When an O vacancy near the interface of amorphous HfO2 on amorphous SiO2 (model 2) (1.0 Å into the amorphous HfO2 from interface 1, total charge +2, reaction: H in the O vacancy + H on a nearby anion → the vacancy + H2) is calculated with HSE06 + transition-state theory with a kT/h prefactor (remark: one path at one site in one model; the reactants have a lower arrangement; not checked against measurements), the log10(k_f/s⁻¹) with zero-point energy correction at 125 °C is 4.3 and the log10(k_f/s⁻¹) with zero-point energy correction at 400 °C is 8.1.
We ran r2SCAN + transition-state theory with a kT/h prefactor on an O vacancy near the interface of Al-doped HfO₂/SiO₂ on Si(001) (0.8 Å into the amorphous SiO2 from interface 2, the first interface of SiO2 with HfO2, total charge 0, reaction: Si-Si + H2 → Si-H + H-Si) (remark: one path at one site in one model; may include a change elsewhere in the stack; not checked against measurements) and found that its log10(k_f/s⁻¹) with zero-point energy correction at 125 °C is -20.8, its log10(k_f/s⁻¹) with zero-point energy correction at 400 °C is -6.8, its decadic logarithm of the ZPVE-corrected rate constant of the reverse reaction in s⁻¹ at 125 °C is -21.8 and its decadic logarithm of the ZPVE-corrected rate constant of the reverse reaction in s⁻¹ at 400 °C is -7.4.
We ran RPBE + transition-state theory with a kT/h prefactor on a regular Si-Si bond site near the interface in model 2 of the SiO₂/Si(001) stack (1.9 Å into the Si from interface 1, total charge 0, reaction: Si-Si + HF → Si-F + H-Si) (remark: one path at one site in one model; an end point may not be fully relaxed; the reactants have a lower arrangement; not checked against measurements) and found that its log10(k_f/s⁻¹) with zero-point energy correction at 125 °C is -3.2 and its log10(k_f/s⁻¹) with zero-point energy correction at 400 °C is 3.6.
When a normal Si-O bond in the near-interface region of SiO₂ on Si-strained Si₀.₇₅Ge₀.₂₅(001) (0.8 Å into the amorphous SiO2 from interface 1, total charge 0, reaction: Si-O + H2O → Si-OH + H-O) is calculated with r2SCAN + transition-state theory with a kT/h prefactor (remark: one path at one site in one model; the bonds that change differ from those named; not checked against measurements), the log10(k_f/s⁻¹) with zero-point energy correction at 125 °C is -12.4, the log10(k_f/s⁻¹) with zero-point energy correction at 400 °C is -1.8, the decadic logarithm of the ZPVE-corrected rate constant of the reverse reaction in s⁻¹ at 125 °C is 7.2 and the decadic logarithm of the ZPVE-corrected rate constant of the reverse reaction in s⁻¹ at 400 °C is 9.8.
When a Ga dangling-bond centre with two As and one O neighbours near the interface of Al₂O₃ and cation-terminated In₀.₅Ga₀.₅As(001) (0.5 Å into the In0.5Ga0.5As from interface 1, the upper cation-terminated (001) face of In0.5Ga0.5As against Al2O3, total charge 0, reaction: Ga-H → bare Ga + H on a nearby anion) is calculated with HISS + transition-state theory with a kT/h prefactor (remark: one path at one site in one model; not checked against measurements), the log10(k_f/s⁻¹) with zero-point energy correction at 125 °C is -3.9, the log10(k_f/s⁻¹) with zero-point energy correction at 400 °C is 3.2, the decadic logarithm of the ZPVE-corrected rate constant of the reverse reaction in s⁻¹ at 125 °C is 9.5 and the decadic logarithm of the ZPVE-corrected rate constant of the reverse reaction in s⁻¹ at 400 °C is 11.1.
When an As dangling bond on an As–As pair whose other back-bonds go to two Ga, near the Al₂O₃/As-terminated GaAs(001) interface (1.2 Å into the GaAs from interface 1, the upper As-terminated (001) face of GaAs against Al2O3, total charge 0, reaction: As-H → bare As + H on a nearby anion) is calculated with HSE06 + transition-state theory with a kT/h prefactor (remark: one path at one site in one model; not checked against measurements), the log10(k_f/s⁻¹) with zero-point energy correction at 125 °C is -6.3, the log10(k_f/s⁻¹) with zero-point energy correction at 400 °C is 1.8, the decadic logarithm of the ZPVE-corrected rate constant of the reverse reaction in s⁻¹ at 125 °C is 0.9 and the decadic logarithm of the ZPVE-corrected rate constant of the reverse reaction in s⁻¹ at 400 °C is 6.0.
We ran r2SCAN+rVV10 + transition-state theory with a kT/h prefactor on a threefold-coordinated O with a dangling bond (bonded to three Hf) near the a-HfO₂/monolayer-MoS₂ interface (1.4 Å into the amorphous HfO2 from interface 2, total charge 0, reaction: O-H + H′2 → O-H′ + HH′) (remark: one path at one site in one model; more than one step, with one saddle converged; not checked against measurements) and found that its log10(k_f/s⁻¹) with zero-point energy correction at 125 °C is 0.9, its log10(k_f/s⁻¹) with zero-point energy correction at 400 °C is 6.1, its decadic logarithm of the ZPVE-corrected rate constant of the reverse reaction in s⁻¹ at 125 °C is 0.9 and its decadic logarithm of the ZPVE-corrected rate constant of the reverse reaction in s⁻¹ at 400 °C is 6.1.
We ran HISS + transition-state theory with a kT/h prefactor on an O vacancy near the SiO₂ interface on the polar faces of 4H-SiC (model 3) (0.7 Å into the amorphous SiO2 from interface 1, the Si face, (0001), of 4H-SiC against SiO2, total charge 0, reaction: among the atoms of Si-Si + H2, a step that breaks H-H and forms Si-H and Si-H) (remark: one path at one site in one model; a more direct path may be much lower; not checked against measurements) and found that its log10(k_f/s⁻¹) with zero-point energy correction at 125 °C is -3.8, its log10(k_f/s⁻¹) with zero-point energy correction at 400 °C is 3.3, its decadic logarithm of the ZPVE-corrected rate constant of the reverse reaction in s⁻¹ at 125 °C is -31.6 and its decadic logarithm of the ZPVE-corrected rate constant of the reverse reaction in s⁻¹ at 400 °C is -13.2.